DFT results

With ωB97M-V/SMD//B3LYP-D4, we obtain for aqueous Si-C hydrolysis of low-k OSG (cluster model SiF3-CH3) (associative reaction in pure water with 6 more waters included explicitly) (remark: this method missed its lab check) an electronic energy of the reactant complex relative to the isolated reactants of -16.2 kJ mol⁻¹, a ΔE_elec of TS1 (Si-O formation) vs. separated reactants of -12.9 kJ mol⁻¹, an electronic energy change from the separated reactants to the first intermediate (adduct) of -23.9 kJ mol⁻¹, a TS2 electronic energy (2 × H transfer, vs. free reactants) of -14.9 kJ mol⁻¹, an electronic energy of the second reaction intermediate (adduct) measured from the reactants at infinite separation of -33.9 kJ mol⁻¹ and a ΔE‡_elec (separated reactants → TS3, Si–C bond rupture with H transfer) of 94.5 kJ mol⁻¹.
Calculations on the reaction of F⁻ in water that breaks the Si-O bond of Si(C2H5)(CH3)2-OSiH3 (cluster model of a silylated oxide or low-k film) (associative attack at 1 molar etchant, with 3 more water molecules included explicitly) with ωB97M-V/SMD//B3LYP-D4 (remark: this method missed its lab check) yield an electronic energy of the reactant complex relative to the isolated reactants of -29.8 kJ mol⁻¹, a ΔE_elec of TS1 (Si-F formation) vs. separated reactants of 16.3 kJ mol⁻¹, an electronic energy of INT (adduct) relative to infinitely separated reactants of 4.0 kJ mol⁻¹, an electronic energy of the second transition state (Si–O bond breaking) with respect to the isolated reactants of 9.0 kJ mol⁻¹ and an electronic energy of the exit-channel complex relative to the separated-reactant asymptote of -3.2 kJ mol⁻¹.
With ωB97M-V/SMD//B3LYP-D4, we obtain for the aqueous cleavage of the Si-Si bond of SiH2-SiH2 in the ring SiH2(SiH2)4 (a cluster model of amorphous silicon) by water (extra explicit H2O: 3, medium: pure water, mechanism: direct with no adduct) (remark: this method missed its lab check) an electronic energy of the reactant complex relative to the isolated reactants of -28.7 kJ mol⁻¹, an electronic energy of the first transition state relative to the separated reactants (Si-O forms, Si-Si breaks and 2 H transfers) of 75.1 kJ/mol, an intermediate's electronic energy (after bond scission and attachment of a new group to the center) referenced to the reactants at infinite separation of 55.6 kJ mol⁻¹, a TS2 electronic energy (2 × H transfer, vs. free reactants) of 71.3 kJ mol⁻¹ and an electronic energy of the exit-channel complex relative to the separated-reactant asymptote of -89.9 kJ mol⁻¹.
Calculations on the aqueous-phase hydrolysis of the Si-Ge linkage by H3O⁺ in the SiH2(OH)-GeH3 cluster representing SiGe (3 additional explicit water molecules, 1 M etchant, direct pathway without adduct formation) with ωB97M-V/SMD//B3LYP-D4 (remark: this method missed its lab check; probably too high, as the hydronium must stay beside the bond) yield an electronic energy of the reactant complex relative to the isolated reactants of -32.0 kJ mol⁻¹, an electronic energy of the first transition state relative to the separated reactants (Si-O forms, Si-Ge breaks and H transfer) of 67.5 kJ/mol, an intermediate's electronic energy (after bond scission and attachment of a new group to the center) referenced to the reactants at infinite separation of 48.5 kJ mol⁻¹, a TS2 electronic energy (2 × H transfer, vs. free reactants) of 56.8 kJ mol⁻¹ and an electronic energy of the exit-channel complex relative to the separated-reactant asymptote of -104.5 kJ mol⁻¹.
With ωB97M-V/SMD//B3LYP-D4, we obtain for H3PO4-mediated Si–N bond cleavage in the Si(OH)3-NHSi(NH2)3 cluster model of SiN_x in water (associative attack at 1 molar etchant, with 3 more water molecules included explicitly) (remark: this method missed its lab check) an electronic energy of the reactant complex relative to the isolated reactants of -97.0 kJ mol⁻¹, a ΔE_elec of TS1 (Si-O formation) vs. separated reactants of -40.0 kJ mol⁻¹, an electronic energy of INT (adduct) relative to infinitely separated reactants of -89.2 kJ mol⁻¹, an electronic energy of the second transition state (Si–N bond breaking) with respect to the isolated reactants of -83.8 kJ mol⁻¹ and an electronic energy of the exit-channel complex relative to the separated-reactant asymptote of -126.6 kJ mol⁻¹.
Calculations on the aqueous oxidation of the Si-H bond of SiH2(CH3)-H (a cluster model of hydrogen-rich SiC or SiCO) by peracetic acid (3 further explicit waters, etchant at 1 mol/L, multistep oxidation) with ωB97M-V/SMD//B3LYP-D4 (remark: this method missed its lab check) yield an electronic energy of the reactant complex relative to the isolated reactants of -20.9 kJ mol⁻¹, a ΔE_elec of TS1 (Si-O formation) vs. separated reactants of 74.8 kJ mol⁻¹, an electronic energy of INT (adduct) relative to infinitely separated reactants of 65.1 kJ mol⁻¹, a second-TS electronic energy referenced to the separated reactants, H-O forms, Si-H breaks, O-O breaks and H transfer of 102.0 kJ mol⁻¹ and an electronic energy of the exit-channel complex relative to the separated-reactant asymptote of -468.3 kJ mol⁻¹.
Calculations on the aqueous cleavage of the Si-O bond of SiF-O at a corner of the prism Si6O9, on the edge between its two triangles, whose other corners bear H (a cluster model of SiO2) by OH⁻ (associative attack at 1 molar etchant, with 3 more water molecules included explicitly) with ωB97M-V/SMD//B3LYP-D4 (remark: this method missed its lab check) yield an electronic energy of the reactant complex relative to the isolated reactants of -23.6 kJ mol⁻¹, an electronic energy of TS1 (Si–O bond formation and H transfer) relative to the separated reactants of -19.9 kJ mol⁻¹, an electronic energy of INT (adduct) relative to infinitely separated reactants of -129.3 kJ mol⁻¹, an electronic energy of the second transition state (Si–O bond breaking) with respect to the isolated reactants of -79.5 kJ mol⁻¹ and an electronic energy of the exit-channel complex relative to the separated-reactant asymptote of -116.1 kJ mol⁻¹.
With ωB97M-V/SMD//B3LYP-D4, we obtain for the reaction of the OH⁻ anion with SiH2(GeH3)–GeH3 (model compound for SiGe) that cleaves the Si–Ge linkage in water (associative attack at 1 molar etchant, with 6 more water molecules included explicitly) (remark: this method missed its lab check) an electronic energy of the reactant complex relative to the isolated reactants of -19.9 kJ mol⁻¹, a ΔE_elec of TS1 (Si-O formation) vs. separated reactants of -2.9 kJ mol⁻¹, an electronic energy change from the separated reactants to the first intermediate (adduct) of -31.5 kJ mol⁻¹, an electronic energy of the second transition state (Si–Ge bond breaking) with respect to the isolated reactants of -5.0 kJ mol⁻¹, a relative electronic energy of the second intermediate (bond cleaved, new group at the center, separated reactants set to zero) of -44.4 kJ mol⁻¹ and a third-step (H transfer) transition-state electronic energy relative to the reactants at infinite separation of -22.9 kJ mol⁻¹.
With ωB97M-V/SMD//B3LYP-D4, we obtain for Si-N bond cleavage in Si(NHSiH3)(OH)2-NHSiH3 (silicon nitride cluster model) by HO2⁻ in water, O-O bond of HO2⁻ retained (associative attack at 1 molar etchant, with 3 more water molecules included explicitly) (remark: this method missed its lab check) an electronic energy of the reactant complex relative to the isolated reactants of -74.4 kJ mol⁻¹, a ΔE_elec of TS1 (Si-O formation) vs. separated reactants of -40.1 kJ mol⁻¹, an electronic energy change from the separated reactants to the first intermediate (adduct) of -70.9 kJ mol⁻¹, a ΔE(TS2, H transfer) relative to separated reactants of -18.9 kJ mol⁻¹, an electronic energy of the second reaction intermediate (adduct) measured from the reactants at infinite separation of -47.3 kJ mol⁻¹ and a third-step (Si–N bond scission) transition-state electronic energy relative to the reactants at infinite separation of -40.9 kJ mol⁻¹.
With ωB97M-V/SMD//B3LYP-D4, we obtain for the aqueous cleavage of the Sn-O bond of Sn(CH3)(OH)2-OSn(OH)2CH3 (a cluster model of a tin-oxo resist) by oxalic acid (3 additional explicit H₂O, etchant at 1 mol L⁻¹, path starting with binding of the new group at the metal center) (remark: this method missed its lab check; includes the metal's uptake of water; the metal may hold too few waters; forms with a further bridge, which can be much lower, were left out) an electronic energy of the reactant complex relative to the isolated reactants of -119.6 kJ mol⁻¹, a ΔE_elec of TS1 (Sn-O formation) vs. separated reactants of -94.7 kJ mol⁻¹, an electronic energy of INT1 (scissile bond intact, new group other than water bound to the metal) relative to the isolated reactants of -122.4 kJ mol⁻¹, a second-intermediate electronic energy (bond not yet cleaved, incoming non-water group coordinated to the metal, zero at infinitely separated reactants) of -163.2 kJ mol⁻¹, a third-step (Sn–O bond scission) transition-state electronic energy relative to the reactants at infinite separation of -127.5 kJ mol⁻¹ and an electronic energy of the exit-channel complex relative to the separated-reactant asymptote of -149.7 kJ mol⁻¹.
With ωB97M-V/SMD//B3LYP-D4, we obtain for the splitting of the germanium model compound Ge(OH)2F-GeH3 at the Ge-Ge bond by the OH⁻ anion in water (associative attack at 1 molar etchant, with 3 more water molecules included explicitly) (remark: this method missed its lab check) an electronic energy of the reactant complex relative to the isolated reactants of -73.1 kJ mol⁻¹, an electronic energy ΔE of transition state 1 (2 hydrogen transfers and Ge–O bond formation) referenced to the free reactants of -46.3 kJ mol⁻¹, an electronic energy change from the separated reactants to the first intermediate (adduct) of -96.2 kJ mol⁻¹, an electronic energy of TS2 (Ge–Ge bond cleavage) relative to separated reactants of -0.6 kJ mol⁻¹, a relative electronic energy of the second intermediate (bond cleaved, new group at the center, separated reactants set to zero) of -5.5 kJ mol⁻¹ and an E_elec of the Ge–O bond-forming transition state TS3 relative to the sum of the isolated reactant energies of -1.4 kJ mol⁻¹.
With ωB97M-V/SMD//B3LYP-D4, we obtain for the F⁻/NH4⁺ etching of the Ge-H bond of the GeH2(SiH3)-H cluster (model for SiGe) in water (direct reaction with 1 M pre-associated etchant without forming an adduct, 3 extra explicit solvent waters) (remark: this method missed its lab check) an electronic energy of the reactant complex relative to the isolated reactants of -22.6 kJ mol⁻¹, an electronic energy of the transition state relative to the separated reactants (Ge-F forms, Ge-H breaks and H transfer) of 106.6 kJ/mol and an electronic energy of the exit-channel complex relative to the separated-reactant asymptote of 11.1 kJ mol⁻¹.
With ωB97M-V/SMD//B3LYP-D4, we obtain for the aqueous-phase Br2 oxidation of the Si(SiH3)(OH)2-SiH3 cluster model of Si at its Si-Si bond (concerted oxidation with 3 additional explicit waters, etchant concentration 1 mol L⁻¹) (remark: this method missed its lab check) an electronic energy of the reactant complex relative to the isolated reactants of -42.8 kJ mol⁻¹, an electronic energy of the transition state relative to the separated reactants (2 Si-Br bonds form, Si-Si breaks and Br-Br breaks) of 4.3 kJ/mol and an electronic energy of the exit-channel complex relative to the separated-reactant asymptote of -409.7 kJ mol⁻¹.